* Ti7V(CO3)16 [P-1]: HSE06 hybrid DFT calculated band gap 3.07 eV
* CrTi2O6 [C2/m]: a search for hops corrected in HSE06 (with a learned potential, which alone relaxed some or all structures) migration barrier for interstitial H along the easiest path, by HSE06 0.885 eV
* BiMg2O4 [Fd-3m]: r2SCAN meta-GGA density 6.21 g/cm³, energy above competing phases 58 meV/atom, cohesive energy 4.54 eV/atom
* BaNb3O7N [Cm], (100) surface plane: r2SCAN meta-GGA surface energy 0.45 J/m²
* MoBe8Sn4Si3P16 [I-4]: HSEsol largest atomic moment 1.16 μB, magnetisation 0.00 T
* Sr2BeO3 [Cmce]: HSE06 hybrid DFT calculated band gap 5.56 eV
* chalcopyrite NaPN2 [I-42d]: HSE06 hybrid DFT calculated least direct gap 6.36 eV
* SmIr2Si2 [I4/mmm]: r2SCAN meta-GGA bulk modulus 180 GPa
* Ca2PbAlF9 [P-1]: r2SCAN meta-GGA net moment 0.00 μB per atom
* Sr6GeO8 [Fm-3m]: r2SCAN meta-GGA volume 16.8 Å³ per atom
* YAu [Cmcm]: r²SCAN+rVV10 calculated band gap 0.00 eV
* Zr7Mo16SiO64 [C2/m]: HSE06 hybrid DFT calculated band gap 4.34 eV
* ordered DySe0.25S0.75 [P6_3/mmc]: r2SCAN meta-GGA share of the equilibrium shape on {0001} 4.9 %
* AgCdGaTe3 [C2221]: r2SCAN meta-GGA electronic permittivity by r2SCAN 9.03
* PtGe4 [Ccce]: r2SCAN meta-GGA energy of the cheapest swap of two unlike atoms 1.87 eV
* ordered CaHg0.5Zn0.5S2 [I-42m]: r2SCAN meta-GGA density 3.71 g/cm³, energy above competing phases 216 meV/atom, cohesive energy 3.56 eV/atom
* ZrTiAl [P63/mmc]: r2SCAN meta-GGA energy of formation -0.34 eV per atom
* NiSi [Pmmn], dilute Be solute: r2SCAN meta-GGA heat of solution of Be -0.42 eV, heat of solution of Be at saturation 0.20 eV, change of volume by one atom of Be -4.4 Å³
* Sb3AsS6 [Pmc2_1]: r²SCAN+rVV10 binding energy of chains 418 meV/Å
* CaIn2Te4 [I-4]: r²SCAN+rVV10 energy of formation -0.76 eV per atom
* alpha-lanthanum sulfide: r2SCAN meta-GGA density 4.92 g/cm³, energy above competing phases -63 meV/atom, cohesive energy 5.85 eV/atom [experiment: density 4.93 g/cm³ (type A); La2S3 (phase not stated): cohesive energy 6.04 eV per atom (heats of formation)]
* Pd7Se2 [P2_1/c], (10-2) surface plane, slab: large: r2SCAN meta-GGA adsorption energy of S by r2SCAN -1.13 eV
* Si2Te [Cmcm]: r²SCAN+rVV10 elongation of the equilibrium shape 1.26, flatness of the equilibrium shape 3.73, share of the equilibrium shape on its main form of face 69 %, mean surface energy of the equilibrium shape 0.353 J/m², formation energy of a 5 nm particle 0.104 eV per atom, sphericity of the equilibrium shape 0.66
* NaBiSe2 [R-3m], V_Se^{0} center, Se-rich: r2SCAN meta-GGA defect formation energy 2.32 eV